DFT results

1. CdAl$_{2}$O$_{4}$ (Pnma, orthorhombic): r2SCAN meta-GGA shear modulus 113 GPa, Young's modulus E 289 GPa
2. Ca$_{2}$NiSi$_{3}$ (P6/mmm, hexagonal): r2SCAN meta-GGA shear modulus 53 GPa, Young's modulus E 128 GPa
3. thortveitite-type In$_{2}$Si$_{2}$O$_{7}$: r2SCAN+rVV10 shear modulus 69 GPa, Young's modulus E 183 GPa
4. SrIrO$_{3}$ (P6$_{3}$22, hexagonal): r2SCAN meta-GGA shear modulus 40 GPa, Young's modulus E 105 GPa